Computed values

Q: What does r²SCAN give for CdGeN2 (I-42d)?
A: The density is 6.78 g/cm³ and the cohesive energy is 3.73 eV/atom.

Task: estimate the PBE result for Sr₂SiSe₄ (P2₁).
Answer: density 4.25 g/cm³, energy above competing phases -13 meV/atom and cohesive energy 4.00 eV/atom

Task: estimate the r²SCAN+D4 result for Zr3Ir3BiSb2 (P3m1).
Answer: density 11.26 g/cm³ and energy above competing phases 1 meV/atom

Q: What does r²SCAN give for MoTlLiO₄ (P6₃)?
A: The density is 4.92 g/cm³, the energy above competing phases is 2 meV/atom and the cohesive energy is 4.94 eV/atom.